Calculated properties

| crystal | case | functional | remark | log10 of the zero-point-corrected forward rate per second (at 125 °C) | log10 of the zero-point-corrected forward rate per second (at 400 °C) | log10 of the zero-point-corrected reverse rate per second (at 125 °C) | log10 of the zero-point-corrected reverse rate per second (at 400 °C) |
|---|---|---|---|---|---|---|---|
| O vacancy close to the SiO₂/GaN interface for the two polar orientations of GaN | 1.1 Å into the amorphous SiO2 from interface 2, the N face, (000-1), of GaN against SiO2, total charge 0, reaction: Si-Si + HF → Si-F + H-Si | HISS + transition-state theory with a kT/h prefactor | one path at one site in one model; more than one step, with one saddle converged; not checked against measurements | -12.3 | -1.8 | -12.5 | -1.9 |